Within r2SCAN+U, monoclinic PbFeP2O7 [P21/c, monoclinic] is found to have a cv at 298 K of 0.424 J/(g K).